Simulation summary

r2SCAN run on ordered BaHf₀.₇₅Zr₀.₂₅S₃ (#2) finished: volume = 24.7 Å³/atom
rev-vdW-DF2 run on MnTiSe₂Br₂ (#25) finished: magnetic moment per atom = 0.79 Bohr magnetons per atom
MACE-MPA-0 (machine-learned potential) run on CoAl₂ (#164), under an applied pressure of 4 GPa finished: volume = 13.1 Å³/atom
PBE+D3(BJ) run on TaMoS₄ (#187), (0001) biaxial strain, ε = +1.2% finished: lattice parameter a = 3.267 Å, c = 11.96 Å, mass per unit volume = 6.088 g cm⁻³, mean NN distance = 2.443 Å, shortest Ta nearest-neighbour distance = 2.460 Å, longest Ta–neighbour distance in the first coordination sphere = 2.460 Å
PBE run on AuMnV2O7 (C2) finished: hole effective mass (harmonic mean over directions) = 2.630 m0
r2SCAN run on Cs2PtI6 (Fm-3m), +2.4% biaxial strain in the (001) plane finished: energy relative to the unstrained structure = 1.936 meV per atom, mean biaxial stress (tension positive) = 0.292 GPa
PBEsol run on Ag₂NiSn (#129), (001)-plane biaxial strain: -4.5%, cell clamped out of plane finished: density of states within about 0.2 eV of the Fermi energy = 0.426 states/eV per atom, mean biaxial stress (tension positive) = -14.95 GPa
GLLB-SC run on MgCd2BeTe4 (Cm) finished: CBM effective mass = 0.14 m0
PBEsol run on BaPd2Sb2 (P4/mmm), -2% biaxial strain in the (001) plane finished: density of states within about 0.2 eV of the Fermi energy = 0.529 states/eV per atom, energy relative to the unstrained structure = 7.760 meV per atom, mean biaxial stress (tension positive) = -2.400 GPa
PBE run on Sn₃Si₂C₃ (#38), under an applied pressure of 3 GPa finished: longest Si–neighbour distance in the first coordination sphere = 2.640 Å, volumetric strain = -4.465 %
PBE run on Zn2SSe (P3m1), +4.5% uniaxial strain along [11-20], other dimensions held finished: mean NN distance = 2.410 Å, shortest S nearest-neighbour distance = 2.378 Å, longest S–neighbour distance in the first coordination sphere = 2.449 Å
PBE run on Hf₂TiN₃ (#164), (0001) biaxial strain, ε = +4.5% finished: density of states within about 0.2 eV of the Fermi energy = 0.374 states/eV per atom, energy relative to the unstrained structure = 61.48 meV per atom, mean biaxial stress (tension positive) = 19.08 GPa
PET-MAD-S 1.6 (machine-learned potential) run on NbN (niobium(III) nitride) (#194), in the HfN lattice (remark: without LO-TO splitting) finished: highest Γ-point phonon frequency = 658 cm-1
LDA run on ZrNbSiGe (#25), under an applied pressure of 12 GPa finished: density of states within about 0.2 eV of the Fermi energy = 0.453 states/eV per atom
PBE run on Cr2WMoN4 (P3m1), P3m1 order with 4% unlike pairs finished: volume = 9.2 Å³/atom
PBEsol run on ScYN₂ (#123), in the ScInN₂ lattice finished: bulk modulus K = 248 GPa